According to HISS, the Lu_Hf–Lu_Hf pair in monoclinic hafnium oxide (net spin 1 μB at charge -1 and 0 μB at charge -2, in a metastable form at charge -1) (remark: one charge is never the lowest (negative U); the pair isn't bound at some charges; such values missed their lab check) has a vertical emission energy if radiative (electron capture at charge -1) of 3.88 eV.
At the RPBE//r2SCAN+rVV10 level, the ligand transfer F* + CF3COOH → CF3COO* + HF, which hands CF3COO to a top Si atom (originally bonded to 3 O and 1 F) on α-cristobalite SiO2(101), θ(F) = 4.9 nm⁻² (1.63 nm² cell) (remark: r2SCAN+rVV10 missed its lab check on barriers) shows an activation barrier (from the adsorbed state) of 1.31 eV, a transition-state energy (relative to the separated reactants) of 1.49 eV, a reverse barrier (from the adsorbed products) of 0.05 eV and an overall barrier (largest rise from any state to a later one, desorption included) of 1.49 eV.